pristine (-111) facet of monoclinic-phase ZrO2, ordered monolayer of the carboxylic acid C5H10O2 (R-COOH → RCOO* + H*, R = butyl, H* on a surface anion), grafting density 2.25 molecules/nm², 1 per simulation cell; r2SCAN+rVV10 on rev-vdW-DF2 geometries (remark: this kind of calculation missed its lab check; such changes were mostly too negative); change in work function on coating (the step in the vacuum level, with no band bending) -1.39 eV
monoclinic HfO2(010) between Pt(111) electrodes, Pt atom (bonded to 9 Pt at 2.72 to 2.94 Å; in the electrode's outer plane) in a stack; r2SCAN ΔSCF (remark: atoms' shifts narrowly missed their lab check; one small model of the interface); core-level Pt 4f binding-energy shift (relative to the mean line inside the electrode) -0.49 eV
ruthenium cluster (4 atoms) on SiO2 (α-cristobalite, (101) surface, 4.9 NH2 per nm²), before reaction with the surface; PBEsol (remark: the same calculation in r2SCAN+rVV10 missed its lab check; may include a change of the surface itself; the surface is metastable, as it has a lower form; the flat form isn't level); energy of the heaped or upright form less the flat-lying form 0.06 eV
fully strained (unrelaxed in-plane) epitaxial Pd layer on Ir(100), 3 ML; r2SCAN+rVV10; work function 5.20 eV; shortest distance from the first layer to substrate Ir 2.73 Å; Bader charge per atom of the first layer 0.01 e; magnitude of the top layer's Hirshfeld spin moment per atom 0.00 μB; top layer's d-band centre relative to the Fermi level -1.73 eV
O at the asymmetric 52.2° grain boundary (3 -4 0)/(2 -11 10) (Σ75) in fcc Ir, lowest arrangement found, 5.41 solute atoms per nm²; r2SCAN (remark: not checked against measurements; the solute changed the boundary's structure; a lower structure may exist); segregation energy from its most stable site in bulk Ir (negative if bound) (mean per solute atom) -2.38 eV
(10-15)[1-210] symmetric tilt GB in hcp Ru; r2SCAN + Landauer transport (remark: this method missed its lab check; may not be converged); specific resistance 0.693 fΩ m²; mean electron reflection probability 54.7 %; Landauer conductance per area 0.7893 ×10¹⁵ S/m²
amorphous multicomponent oxide with In, Ga and Zn cations in a mole ratio of 3:1:1, O atom (bonded to 3 In and 1 Zn; 3.42 Å from the defect) at interstitial H (charge +1; as a hydroxyl; nearest metals In at 2.5 Å, Zn at 2.6 Å, In at 2.8 Å, In at 2.8 Å and Zn at 2.8 Å); HSE06 on r2SCAN geometries (remark: such values missed their lab check; a learned potential made the glass; includes a lasting rearrangement of the glass); quadrupole coupling C_Q of ¹⁷O 1.93 MHz
Ti2CN [No. 141], interstitial Ag, atomically ordered alloy; optB86b-vdW on r2SCAN geometries (remark: not checked against measurements; it pushes an atom of C off its site); solution energy (against bulk Ag) 10.42 eV
shorted metal-ferroelectric-metal structure of Pca2_1 Hf0.5Zr0.5O2(001) with Zr(0001) as top and bottom electrodes, thickness: 8 cation planes, alloy: ordered, electrodes: hcp Zr strained to the film, model: abrupt single-domain, P reference: cubic fluorite; PBEsol on r2SCAN+rVV10 geometries (remark: the same calculation in HSE06 missed its lab check; the electrode is strained by up to 6.6%; an electrode reconstructed); electron barrier (interface that the polarization points away from) 0.72 eV; electron barrier (interface that the polarization points toward) 1.15 eV; hole barrier (interface that the polarization points away from) 3.32 eV; hole barrier (interface that the polarization points toward) 2.89 eV
reaction VO2Br(g) + e⁻ → VO2⁺(g) + Br(g) + 2e⁻; B2GP-PLYP-D3(BJ)//ωB97X-D3(BJ) (remark: not checked against measurements); thermochemical threshold energy at 0 K 12.03 eV
substitutional Al on the N site in the TiN(001)/m-HfO2(010)/TiN(001) MIM stack, O-rich by 3.7 per nm², at interface 1, 2.4 Å from the electrode's outer plane, bonded to 5 Ti, 9.4×10¹³ per cm²; r2SCAN (remark: one site in one model; the defect moves or rebonds away from this site; includes a wider rearrangement of the stack; only its sign was checked against measurements); shift of the electron barrier (positive if the effective work function rises) -0.04 eV
HfZrO4 (hafnium zirconate) [No. 7], Ga substitutional on Hf, N↑ − N↓ equivalent to 2 μB at q = +1 and 1 μB at q = 0, higher-lying local minimum at q = 0; HISS (remark: the same atoms are lower as another defect; the host also self-traps holes; such values missed their lab check); vertical photoionization energy (hole release from charge +1) 2.62 eV